Calculated properties

Within HSE06 hybrid DFT, Ba3CaAu2O4Cl2 (Pm, no. 6) is found to have a volumetric mass density of 5.592 g/cm^3, an average nearest-neighbour interatomic distance of 2.351 Å, an a of 7.231 Å, a cell length b of 4.153 Å, a c lattice constant of 9.982 Å and a lattice angle β of the conventional cell of 103.7 degrees.

Within r2SCAN meta-GGA, Fe5Sb3As (Imm2, no. 44) is found to have a volumetric mass density of 7.937 g/cm^3, an average nearest-neighbour interatomic distance of 2.505 Å, an a of 4.134 Å, a cell length b of 10.24 Å, a c lattice constant of 7.111 Å and an average bond length from Sb to its 7 closest atoms of 2.689 Å.

Within r2SCAN meta-GGA, SrCaCu4Al6 (P6/mmm, no. 191) is found to have a volumetric mass density of 4.321 g/cm^3, an average nearest-neighbour interatomic distance of 2.660 Å, an a of 5.435 Å, a c lattice constant of 8.168 Å, an average bond length from Sr to its 18 closest atoms of 3.321 Å and an average bond length from Ca to its 18 closest atoms of 3.303 Å.

Co2PdSe4 (C2/m, no. 12) was studied in r2SCAN meta-GGA, where its volumetric mass density equals 7.232 g/cm^3, its average nearest-neighbour interatomic distance equals 2.400 Å, its a equals 12.77 Å, its cell length b equals 3.562 Å, its c lattice constant equals 6.135 Å and its lattice angle β of the conventional cell equals 117.2 degrees.

Sc2TaNbO8 (I-4, no. 82) was studied in DFT (PBEsol), where its volumetric mass density equals 6.334 g/cm^3, its average nearest-neighbour interatomic distance equals 1.937 Å, its a equals 4.981 Å, its c lattice constant equals 10.39 Å, its average bond length from Nb to its 4 closest atoms equals 1.887 Å and its average bond length from Ta to its 4 closest atoms equals 1.902 Å.

Within r2SCAN meta-GGA, YGaCu2O4 (Imm2) is found to have a volumetric mass density of 5.518 g/cm^3, an average nearest-neighbour interatomic distance of 1.899 Å, an a of 3.270 Å, a cell length b of 22.77 Å, a c lattice constant of 5.654 Å and an average bond length from Y to its 6 closest atoms of 2.250 Å.

Within DFT (PBEsol), Ba2SrAu2Zn2As4 (C2/m, no. 12) is found to have a volumetric mass density of 7.237 g/cm^3, an average nearest-neighbour interatomic distance of 2.741 Å, an a of 33.11 Å, a cell length b of 4.422 Å, a c lattice constant of 7.646 Å and a lattice angle β of the conventional cell of 103.3 degrees.

Within r2SCAN meta-GGA, Cs2CeIBr5 (Cm, no. 8) is found to have a volumetric mass density of 4.284 g/cm^3, an average nearest-neighbour interatomic distance of 3.058 Å, an a of 13.94 Å, a cell length b of 7.947 Å, a c lattice constant of 6.523 Å and a lattice angle β of the conventional cell of 90.76 degrees.

Within HSE06+D3, Zr3TiSe12 (Cm) is found to have a volumetric mass density of 5.585 g/cm^3, an average nearest-neighbour interatomic distance of 2.500 Å, an a of 10.74 Å, a cell length b of 7.395 Å, a c lattice constant of 10.38 Å and a lattice angle β of the conventional cell of 113.7 degrees.

Within r2SCAN meta-GGA, ordered Hf1.5Zr1.5O (P1, no. 1) is found to have a volumetric mass density of 9.984 g/cm^3, an average nearest-neighbour interatomic distance of 2.245 Å, an a of 5.581 Å, a cell length b of 5.608 Å, a c lattice constant of 6.061 Å and an average bond length from Zr to its 2 closest atoms of 2.274 Å.

Li2Cu2In8As3PS8 (Pm) was studied in r2SCAN meta-GGA, where its volumetric mass density equals 4.570 g/cm^3, its average nearest-neighbour interatomic distance equals 2.447 Å, its a equals 8.240 Å, its cell length b equals 4.106 Å, its c lattice constant equals 16.88 Å and its lattice angle β of the conventional cell equals 90.00 degrees.

La2Os4GaCu3C2 (I4mm, no. 107) was studied in r2SCAN meta-GGA, where its volumetric mass density equals 11.76 g/cm^3, its average nearest-neighbour interatomic distance equals 2.287 Å, its a equals 5.753 Å, its c lattice constant equals 11.29 Å, its average bond length from Ga to its 5 closest atoms equals 2.537 Å and its average bond length from Cu to its 5 closest atoms equals 2.569 Å.

Within HSE06 hybrid DFT, CdZn2STeSe (I212121, no. 24) is found to have a volumetric mass density of 5.789 g/cm^3, an average nearest-neighbour interatomic distance of 2.536 Å, an a of 4.102 Å, a cell length b of 7.080 Å, a c lattice constant of 19.03 Å and an average bond length from Te to its 4 closest atoms of 2.736 Å.

Within r2SCAN meta-GGA, Li2MgSnSe3S (Pc, no. 7) is found to have a volumetric mass density of 3.547 g/cm^3, an average nearest-neighbour interatomic distance of 2.465 Å, an a of 6.685 Å, a cell length b of 7.153 Å, a c lattice constant of 10.68 Å and a lattice angle β of the conventional cell of 128.7 degrees.

Pt2Pd6AsP (Cm) was studied in r2SCAN meta-GGA, where its volumetric mass density equals 12.07 g/cm^3, its average nearest-neighbour interatomic distance equals 2.417 Å, its a equals 7.917 Å, its cell length b equals 7.945 Å, its c lattice constant equals 5.343 Å and its lattice angle β of the conventional cell equals 111.7 degrees.

Within r2SCAN meta-GGA, Cr4Fe8AlGa3 (P-43m) is found to have a volumetric mass density of 7.335 g/cm^3, an average nearest-neighbour interatomic distance of 2.538 Å, an a of 5.864 Å, an average bond length from Al to its 8 closest atoms of 2.540 Å and an average bond length from Ga to its 8 closest atoms of 2.539 Å.